DFT results

Calculations on an O atom (bonded to 2 In and 1 Ga; 2.42 Å from the defect) at interstitial H (charge -1; as H on metal; nearest metals In at 1.9 Å, In at 1.9 Å, Zn at 2.9 Å, Ga at 3.1 Å and Zn at 3.7 Å) in melt-quenched amorphous InGaZnO₄ (quench rate 270 K/ps) with DFT (r2SCAN) (remark: not checked against measurements; a learned potential made the glass; usually not the lowest form at this charge; without the cell's charged background, about 0.2 eV higher per unit of positive charge; with the core hole its sign may differ) yield an initial-state chemical shift of the O 1s binding energy from its mean in the defect-free film of -0.52 eV and an initial-state O 1s core-level binding energy shift relative to the same atom in the defect-free structure of -0.38 eV.